Computed values

monoclinic HgC₄N₂H₄Cl₂ [C2/m, #12], free carriers (electrons)
functional: r2SCAN+SOC
Seebeck coefficient at 300 K (doping 1e+18 per cm³): -568 μV/K
Seebeck coefficient at 300 K (doping 1e+19 per cm³): -371 μV/K
Seebeck coefficient at 300 K (doping 1e+20 per cm³): -184 μV/K
Seebeck coefficient at 300 K (doping 1e+21 per cm³): -52 μV/K

Ti2SnC MAX phase [P63/mmc]
functional: r²SCAN
highest phonon energy: 77 meV